Formula, Symmetry, Case, Functional, Remark, Result, experimental value
K4Re2OCl10, Fmmm, "W substituting for Re, 1 in 4", r2SCAN meta-GGA, "not the ground state; doubtful: the cells may be in different spin or electronic states, so their differences needn't come from the stated change", maximum spin magnetic moment on a single atom 1.232 μ_B, -
monoclinic VSnS4, P21/c, -, HISS, -, maximum spin magnetic moment on a single atom 1.771 μ_B, -
hexagonal CsNiI3 (10-10), P63/mmc, film thickness 6.8 Å, HSEsol, not the ground state, maximum spin magnetic moment on a single atom 1.549 μ_B, -
α-Gd2S3 (0 0 1), -, film thickness 7.5 Å, PBEsol+SOC, -, maximum spin magnetic moment on a single atom 6.748 μ_B; magnitude of the largest atomic orbital magnetic moment 0.032 μ_B, -
Mn3Al9Si, P63/mmc, -, r2SCAN+rVV10, "doubtful: the moment doesn't fit the electron count, so bands are partly filled on this k-mesh", maximum spin magnetic moment on a single atom 1.962 μ_B, -
triclinic Lu2Ga2B4O11N, P1, -, r2SCAN meta-GGA, -, maximum spin magnetic moment on a single atom 0.504 μ_B, -
monoclinic Li4Sr3Ge2N6, C2/m, "neutral vacancy on the nitrogen sublattice (V_N) (4-fold site), 45 atoms/cell", DSH, doubtful: the result may have an error that comes from the set-up or the analysis, maximum spin magnetic moment on a single atom 0.069 μ_B, -
trigonal Fr2RuF6, P-3m1, -, HSE06 hybrid DFT, -, maximum spin magnetic moment on a single atom 1.668 μ_B, -
monoclinic ZnMoO4, P2/c, "silicon dopant on a zinc site (Si_Zn), 1 out of 4", BEEF-vdW, "doubtful: differences from other cells or methods may come from unequal k-meshes, smearings or other settings", maximum spin magnetic moment on a single atom 0.000 μ_B, -
Li6Ta6O17N, P1, -, MVS, -, maximum spin magnetic moment on a single atom 0.551 μ_B, -
hexagonal Fe3GaSn2, P6/mmm, -, r2SCAN+rVV10, -, maximum spin magnetic moment on a single atom 2.523 μ_B, -
rhombohedral KCrS2, R3m, -, DFT-LDA, -, maximum spin magnetic moment on a single atom 3.297 μ_B, "KCrS2 (R-3m): ordered moment = 3.04 μB (for Cr, powder neutron diffraction)"